Crystal	Symmetry	Functional	Remark	Formation energy [eV/atom]	measured
gallium(II) sulfide	Pnnm	DFT-LDA	doubtful: it includes the strain energy of another functional's geometry	-0.65	GaS (hexagonal, P63/mmc): formation enthalpy = -209.2 kJ/mol (298 K)